Calculated properties

The point defect V_Se⁰ in a sheet of Ga2SeS (supercell of 36 atoms) was studied in r2SCAN (remark: doubtful), where its ionization energy equals 5.74 eV.
the (100) Pb4SnSe5 surface (I4/mmm) (thickness t = 8.6 Å) was studied in PBE, where its ionization energy equals 4.50 eV.